Computed values

With HISS, we obtain for orthorhombic Hg2Cd3S2Te3 in Imm2, no. 44 a mean electron mass of 0.09 m_e.

With r2SCAN, we obtain for A15 Ta3Au in Pm-3n (+1% biaxial strain in the (001) plane) a density of 17.12 g/cm³, a mean distance to the nearest neighbour of 2.686 Å, a shortest distance from Au to its first shell of neighbours of 2.907 Å, a longest distance from Au to its first shell of neighbours of 2.940 Å and a strain normal to the (001) plane of -0.561 %.

Calculations on orthorhombic Zr2RuSi2 in Immm, no. 71 (uniaxially strained by +1% along [001]) with HSE06 yield a calculated band gap of 0.00 eV.

Calculations on cubic TiV3Ru4 in Im-3m, no. 229 with PBEsol yield a net moment of 0.07 μB/atom.

With r2SCAN, we obtain for trigonal LaAgCdSb2 in P3m1, no. 156 a calculated smallest direct gap of 0.838 eV.

With HSE06, we obtain for orthorhombic Mo3Ge2Si4 in C222, no. 21 an energy of formation of -0.37 eV/atom.

With LMBJ, we obtain for monoclinic ordered Sn0.5Ge0.5Se2 in C2, no. 5 a calculated smallest direct gap of 2.315 eV.

Calculations on tetragonal SnSi2 in I4_1/amd, no. 141 ((110) biaxial strain, ε = -0.8%) with AM05 yield an energy relative to the unstrained cell of 1.180 meV/atom and a mean in-plane stress, positive in tension of -0.973 GPa.

With optB88-vdW, we obtain for orthorhombic PtGeSi in Imm2, no. 44 an energy of formation of 0.06 eV/atom.

Calculations on YPd2Al3 in P6/mmm (+3% biaxial strain in the (10-10) plane, other dimensions held) with HSE06 yield a lowest optical phonon at the zone centre (negative if imaginary) of 110.5 cm⁻¹.

Calculations on orthorhombic Ti2NbAl5 in Pmm2, no. 25 with PBEsol yield a density of states within about 0.2 eV of the Fermi level of 0.497 states/eV per atom, a shear modulus (Hill average) of 83.40 GPa, a Young's modulus (Hill average) of 204.4 GPa, a Poisson's ratio (Hill average) of 0.226, a longitudinal speed of sound in a polycrystal of 7.430 km/s and a transverse speed of sound in a polycrystal of 4.422 km/s.

With PBEsol, we obtain for monoclinic Sc2ZrPdPt2 in C2/c, no. 15 ((001) biaxial strain, ε = +1%) a lowest optical phonon at the zone centre (negative if imaginary) of -56.56 cm⁻¹.